an optimally tuned hybrid (PBE-based) run on HoTaO4 (P2/c) (remark: 4f levels left out) finished: calculated difference between the minimum direct gap and the fundamental gap with the optimally tuned hybrid functional = 0.41 eV, tuned percentage of short-range HF exchange = 25.5 %, spread Ω of the Wannier function used in the optimal tuning = 1.11 Å²
an optimally tuned hybrid (PBE-based, with a spin-orbit correction) run on monoclinic GaInTe3 (No. 9) finished: calculated difference between the minimum direct gap and the fundamental gap with the optimally tuned hybrid functional = 0.00 eV
an optimally tuned hybrid (PBE-based, with a spin-orbit correction) run on Bi2Pt2O7 (Fd-3m) finished: calculated difference between the minimum direct gap and the fundamental gap with the optimally tuned hybrid functional = 0.11 eV
an optimally tuned hybrid (PBE-based, with a spin-orbit correction) run on tetragonal AlInLi2Te4 (No. 82) finished: calculated difference between the minimum direct gap and the fundamental gap with the optimally tuned hybrid functional = 0.15 eV
an optimally tuned hybrid (PBE-based, with a spin-orbit correction) run on CsYF4 (Cmcm) finished: calculated difference between the minimum direct gap and the fundamental gap with the optimally tuned hybrid functional = 0.04 eV
an optimally tuned hybrid (PBE-based, with a spin-orbit correction) run on cubic Zn4Se3S (No. 215) finished: calculated difference between the minimum direct gap and the fundamental gap with the optimally tuned hybrid functional = 0.00 eV
an optimally tuned hybrid (PBE-based, with a spin-orbit correction) run on tetragonal SnBaLi2Te4 (No. 121) finished: calculated difference between the minimum direct gap and the fundamental gap with the optimally tuned hybrid functional = 0.00 eV
an optimally tuned hybrid (PBE-based, with a spin-orbit correction) run on tetragonal SnBeAg2Te4 (No. 82) finished: calculated difference between the minimum direct gap and the fundamental gap with the optimally tuned hybrid functional = 0.08 eV
an optimally tuned hybrid (PBE-based, with a spin-orbit correction) run on cubic perovskite strontium germanate finished: calculated difference between the minimum direct gap and the fundamental gap with the optimally tuned hybrid functional = 0.69 eV
an optimally tuned hybrid (PBE-based) run on orthorhombic AgNd2KS4 (No. 63) (remark: 4f levels left out) finished: calculated difference between the minimum direct gap and the fundamental gap with the optimally tuned hybrid functional = 0.14 eV, tuned percentage of short-range HF exchange = 32.6 %, spread Ω of the Wannier function used in the optimal tuning = 2.31 Å²
an optimally tuned hybrid (PBE-based, with a spin-orbit correction) run on monoclinic SnCaGeO5 (No. 15) finished: calculated difference between the minimum direct gap and the fundamental gap with the optimally tuned hybrid functional = 0.02 eV
an optimally tuned hybrid (PBE-based, with a spin-orbit correction) run on zinc blende magnesium selenide finished: calculated difference between the minimum direct gap and the fundamental gap with the optimally tuned hybrid functional = 0.00 eV
an optimally tuned hybrid (PBE-based, with a spin-orbit correction) run on PbSn(BO3)2 (R-3) finished: calculated difference between the minimum direct gap and the fundamental gap with the optimally tuned hybrid functional = 0.63 eV
an optimally tuned hybrid (PBE-based) run on rhombohedral DySbTe3 (No. 160) (remark: 4f levels left out) finished: calculated difference between the minimum direct gap and the fundamental gap with the optimally tuned hybrid functional = 0.16 eV, tuned percentage of short-range HF exchange = 30.0 %, spread Ω of the Wannier function used in the optimal tuning = 3.83 Å²
an optimally tuned hybrid (PBE-based, with a spin-orbit correction) run on monoclinic Ga2Ag2TeSe3 (No. 5) finished: calculated difference between the minimum direct gap and the fundamental gap with the optimally tuned hybrid functional = 0.00 eV
an optimally tuned hybrid (PBE-based, with a spin-orbit correction) run on monoclinic yttrium pentaphosphide (YP5) (No. 11) finished: calculated difference between the minimum direct gap and the fundamental gap with the optimally tuned hybrid functional = 0.66 eV
an optimally tuned hybrid (PBE-based, with a spin-orbit correction) run on kesterite SnBeCu2S4 finished: calculated difference between the minimum direct gap and the fundamental gap with the optimally tuned hybrid functional = 0.00 eV
an optimally tuned hybrid (PBE-based, with a spin-orbit correction) run on orthorhombic MoMg3N4 (No. 31) finished: calculated difference between the minimum direct gap and the fundamental gap with the optimally tuned hybrid functional = 0.07 eV
an optimally tuned hybrid (PBE-based, with a spin-orbit correction) run on MgZn2(AsO4)2 (P21/c) finished: calculated difference between the minimum direct gap and the fundamental gap with the optimally tuned hybrid functional = 0.12 eV
an optimally tuned hybrid (PBE-based, with a spin-orbit correction) run on cubic double perovskite strontium aluminum niobate finished: calculated difference between the minimum direct gap and the fundamental gap with the optimally tuned hybrid functional = 0.00 eV
an optimally tuned hybrid (PBE-based, with a spin-orbit correction) run on trigonal thallium pyrovanadate (Tl4V2O7) (No. 164) finished: calculated difference between the minimum direct gap and the fundamental gap with the optimally tuned hybrid functional = 0.00 eV
an optimally tuned hybrid (PBE-based, with a spin-orbit correction) run on orthorhombic CdSr2P2 (No. 36) finished: calculated difference between the minimum direct gap and the fundamental gap with the optimally tuned hybrid functional = 0.00 eV
an optimally tuned hybrid (PBE-based, with a spin-orbit correction) run on elpasolite CLYC finished: calculated difference between the minimum direct gap and the fundamental gap with the optimally tuned hybrid functional = 0.00 eV
an optimally tuned hybrid (PBE-based, with a spin-orbit correction) run on tetragonal ZnSr2N2 (No. 139) finished: calculated difference between the minimum direct gap and the fundamental gap with the optimally tuned hybrid functional = 0.00 eV